According to r2SCAN+rVV10, Hf0.5Zr0.5O2 with the monoclinic P21/c structure and 6.25% cationic substitution by Ge (clamped to the polar phase's (111) plane at +1% biaxial strain, in its own lowest orientation, one quasi-random Hf15Zr15Ge2O64 cell) (remark: the monoclinic phase is strongly distorted) has an effective coordination number of germanium of 5.1, an average length of bonds to Ge of 1.900 Å, an effective coordination number of hafnium of 6.1, an average length of bonds to Hf of 2.115 Å, an effective coordination number of zirconium of 6.0 and an average length of bonds to Zr of 2.119 Å.